DFT results

* Si(100)-(2×1), with one F on each dimer atom, etch step (*Si)SiF3 + Cl(g) → *Si• + SiClF3(g) (Cl• breaking the last Si-Si back bond; once the site has reacted with 2 F2), 1.18 nm² cell: transition-state theory on rev-vdW-DF2//r2SCAN+rVV10 (remark: r2SCAN+rVV10 missed its lab check on barriers; a barrierless path may exist; semilocal DFT tends to lower or remove radicals' barriers) log10(k/s⁻¹) from the adsorbed state at 25 °C 11.3, log10(k/s⁻¹) from the adsorbed state at 250 °C 11.7
* transition state of the gas-phase reaction Ru(cyclo[CHCHCHCHN])(EtCp) + Si(NH2)4 → Ru(cyclo[CHCHCHCHN])(NHSi(NH2)3) + EtCpH, singlet path; second reactant: a molecular model of an amino group; surface modeled: silicon nitride; EtCpH: 1-ethylcyclopentadiene: ωB97X-D3(BJ) (remark: another of the model's groups binds in the highest saddle, which may lie too low) distance between the H and C atoms of the bond being made 1.32 Å, Mayer bond index for the forming H-C bond 0.58
* HfO2 (Pca21), Sc on Hf's site next to Ta on Hf's site, in its lowest form at each charge: HSE06 (remark: the supercell may bias an open shell's anisotropy; not checked against measurements) lowest of the three principal elastic dipole components, charge +1, Fermi level pinned to the VBM (positive = lattice dilation) -7.9 eV, second-largest principal value of the elastic dipole tensor Pij at q = +1 with the Fermi level at the valence band edge (positive sign for expansion) -2.3 eV, largest principal elastic dipole component, q = +1, Fermi level referenced to and set at the VBM (positive sign for lattice dilation) -0.4 eV
* monoclinic Ga2O3, C-Zr pair (C_O–Zr_Ga), lowest formation energy configuration for each q: HSE06 (remark: the pair may not be bound; its two charges lie on unlike sites or axes; not checked against measurements) ε(+1/-1) − E_VBM at ΔV/V = -1.5% (hydrostatic) 3.302 eV, ε(+1/-1) − E_VBM at ΔV/V = +1.5% (hydrostatic) 3.196 eV, CTL (+1/-1) referenced to the valence band edge, -2% in-plane biaxial strain on (001) 3.172 eV, CTL (+1/-1) referenced to the valence band edge, +2% in-plane biaxial strain on (001) 3.212 eV, Fermi level above EV at which the stable charge state changes between +1 and -1, at -1% strain under uniaxial stress along [100] 3.220 eV, Fermi level above EV at which the stable charge state changes between +1 and -1, at +1% strain under uniaxial stress along [100] 3.273 eV
* amorphous In-Zn oxide (In:Zn = 2:1), In atom (bonded to 5 O; to 6 O without the defect; 2.57 Å from the defect) at an O vacancy with one H 2.5 Å away (charge -1; as H on metal; the missing O was bonded to 4 In; the metals nearest to the vacant site are In at 1.6 Å, In at 1.9 Å, In at 2.4 Å, In at 2.6 Å and Zn at 3.6 Å): r2SCAN (remark: such values missed their lab check, which had only other elements; a learned potential made the glass; it may ionize in a larger cell; metals trap two of the electrons, and in HSE06 such forms are almost never as stable as charge +1) ¹¹⁵In C_Q 287 MHz, η (EFG) 0.55
* HfZrO4 (Pc), C-C pair (C_O–C_O), ordered alloy, lowest-energy configuration for each charge state: DD-r2SCAN (remark: not checked against measurements) lowest eigenvalue of the elastic dipole tensor in charge state 0 (positive for lattice expansion) -4.4 eV, second-largest principal component of the elastic dipole tensor for charge state 0 (positive if the defect expands the lattice) 12.7 eV, highest principal component of the elastic dipole tensor, P_max (charge state 0, positive for expansion of the host) 24.1 eV
* aqueous cleavage of the Si-O bond of Si(OH)2F-OH by HO2⁻ (keeping its O-O bond), explicit solvation by 3 further H2O, 1 mol dm⁻³ etchant, by an associative mechanism: PBE0-D3(BJ)/SMD//B3LYP-D4 (remark: this method missed its lab check) reactant-complex free energy at 25 °C, referenced to the free reactants -24.1 kJ/mol, Gibbs free energy of the first transition state (Si-O bond formation) relative to the separated reactants at 25 °C 10.7 kJ/mol, G_rel of the intermediate (adduct, 25 °C, separated reactants as reference) -16.2 kJ/mol, ΔG‡ of the second TS (Si–O scission with H transfer, 25 °C) measured from the separated reactants 36.9 kJ/mol, ΔGPC relative to isolated reactants (T = 25 °C) -6.0 kJ/mol
* glassy ZrSiO4, one Ne atom, at one cell's bottleneck, in a ring of 5 Zr and 5 O atoms, centred 1.6 Å from the nearest atom of the undisturbed glass, closest contact Ne to O 2.31 Å: r2SCAN on r2SCAN+rVV10 geometries (remark: not checked against measurements; a learned potential made the glass; bonds of the glass change) percolation barrier for permeation through the glass, measured from the free gas 0.90 eV, diffusion barrier (highest point on the lowest-barrier path through the glass, relative to the lowest-energy site) 0.94 eV
* CHCCCHCHO* + O* → CHCCCHCO* + OH* on Ir(100): RPBE//rev-vdW-DF2 (remark: not checked against measurements) reaction energy with each species adsorbed separately -0.47 eV
* bimolecular oxidative-addition reaction between MoCl4(g) and H2S(g) producing MoH(SH)Cl4(g): ωB97X-D3(BJ) ΔS_act at 298 K and 1 bar (triplet PES, separated reactants as reference) -145.0 J/(mol K), ΔE_ZPE (triplet TS minus separated reactants) 3.7 kJ/mol
* amorphous In-Ga-Zn-O (In:Ga:Zn = 1:4:1), O atom (bonded to 1 In, 2 Ga and 1 Zn; 3.02 Å from the defect) at an O vacancy (charge 0; the missing O was bonded to 1 In and 2 Ga; nearest metals In at 1.2 Å, Ga at 1.6 Å, Ga at 3.2 Å, Ga at 3.3 Å and Ga at 3.4 Å): HSE06 on r2SCAN geometries (remark: such values missed their lab check; a learned potential made the glass; includes a lasting rearrangement of the glass) ¹⁷O quadrupole coupling constant (C_Q) -3.94 MHz
* the gas-phase reaction NbF5(NCMe) → NbF5 + MeCN, NCMe: acetonitrile: a collision-limit estimate on ωB97M-V//PBE0-D3(BJ) (remark: not checked against measurements) log10 of an upper bound on the high-pressure rate constant in s⁻¹ at 200 °C 8.2, log10 of an upper bound on the high-pressure rate constant in s⁻¹ at 300 °C 9.7, log10 of an upper bound on the high-pressure rate constant in s⁻¹ at 400 °C 10.8
* a 4-atom Zn cluster on Mo(110), with half a layer of O in threefold hollows (2×1), lowest heaped or upright form: r2SCAN+rVV10 minimum intra-cluster Zn-Zn bond length 2.40 Å, d_min to surface O 2.06 Å, total Bader charge of the cluster 0.89 e, ms of the cluster (Hirshfeld, net) 0.0 Bohr magnetons, adhesion energy relative to the free cluster frozen in its supported geometry (positive = bound) 4.97 eV
* Ru at the coincidence interface of Mo(110) with bcc Ta(110), substituting on the most open Mo site, one solute atom per 0.63 nm², matched at 9:8 surface cells, rotated by 19.5°, Ta strained by 1.1% and 1.1%: r2SCAN (remark: not checked against measurements; an idealized interface, with no sites tried inside the Ta; an atom of the conductor has entered the other material) dopant or impurity segregation energy, bulk Mo substitutional site as zero (negative if trapped) -1.31 eV
* atomic I adsorbed on Ni/Si-terminated NiSi(111) precovered with 8.6 CO per nm², 1.16 nm² cell: RPBE//rev-vdW-DF2 (remark: the same calculation in rev-vdW-DF2 missed its lab check on clean surfaces; the surface itself rearranges; the layer rearranges into a higher form than its reference, and a lower one may exist) adsorbate binding energy (negative = attractive) -1.55 eV, ΔE_ads relative to the clean surface (positive = weaker adsorption) 0.78 eV
* bare Cu(111), C atom (bonded to 4 Cl) of intact adsorbed CCl4, coverage 1.14 per nm²: RPBE ΔSCF on r2SCAN+rVV10 geometries (remark: its lab check passed, but had no case like this; at best metastable, as a reacted form is lower) binding energy of the C 1s photoemission line (zero at the Fermi level, calibrated using one measured line) 288.30 eV
* HF-mediated Si–Ge bond scission in the SiGe model cluster Si(GeH3)(OH)2-GeH3 in water, explicit solvation by 4 further H2O, 1 mol dm⁻³ etchant, by an associative mechanism: ωB97M-V/SMD//B3LYP-D4 (remark: this method missed its lab check; in ωB97M-V/SMD it lies below a neighboring minimum, so is no barrier from that side) ΔG(separated reactants → H-transfer TS3) at 25 °C 31.9 kJ/mol
* NbAs (I41md), free-standing 4.12 nm thick (001) film, thickness: 28 atomic layers, surfaces: nonequivalent, top termination: Nb: PBEsol on rescaled r2SCAN geometries Fermi-level DOS per atom 0.237 states/(eV atom)
* aqueous cleavage of the Si-O bond of Si(OSiH3)2(O⁻)-OSiH3 (a cluster model of SiO2 in an alkali) by water (helped by H3PO4), explicit solvation by 3 further H2O, 1 mol dm⁻³ etchant, by an associative mechanism: r2SCAN-D4/SMD//B3LYP-D4 (remark: this method missed its lab check) effective activation Gibbs energy at 25 °C (maximum rise above the lowest preceding minimum, reactants included) 54.3 kJ/mol, decadic logarithm of the Eyring–Polanyi rate per bond in s⁻¹ at 25 °C with etchant at 1 mol dm⁻³ 3.3
* tetragonal SrTiO3 (I4/mcm), Tc on Ti's site, charge +1, spin 1, about C1 symmetry, nucleus: Ti with 6 O at 1.89 to 2.01 Å, 3.91 Å from the atom with the most spin: DD-PBE0 on HSE06 geometries (remark: not checked against measurements; some of the distortion may be the host's own) ⁴⁷Ti quadrupolar coupling constant -4.24 MHz
* MgF2 (110), ligand transfer F* + In(CH3)3 → CH3* + InF(CH3)2, which hands CH3 to a top Mg atom (originally bonded to 5 F), periodic surface cell, 1.58 nm² in area: rev-vdW-DF2//r2SCAN+rVV10 (remark: not checked against measurements) adsorption energy of the unreacted molecule (negative = exothermic) -0.87 eV
* Rh(110) surface (Fm-3m), unreconstructed surface: RPBE on rescaled PBEsol geometries (remark: not checked against measurements) surface energy γ 2.14 J/m2
* gas-phase conversion of PtH3F3 to PtH4F2 via protonolysis by H2 with release of HF: PBE0-D3(BJ)//ωB97X-D3(BJ) (remark: the same calculation in ωB97M-V missed its lab check on transition metals' reaction enthalpies; a species has a lower, rearranged form; strong spin-orbit coupling is left out; a species is a high-lying triplet, not what would really form) enthalpy change from reactants to products at 298 K -112.3 kJ/mol
* Al on Si's site near the interface of SiO2 on the polar faces of 4H-SiC, 1.3 Å into the amorphous SiO2 from interface 2, the C face, (000-1), of 4H-SiC against SiO2, at a site bonded to 1 C + 3 O: HSE06 (remark: one site in one model) total spin moment in charge state -1 0.00 Bohr magnetons, nearest-neighbor distance of the Al atom, to O, charge state -1 1.696 Å, IAO charge of the Al atom, charge state -1 1.24 e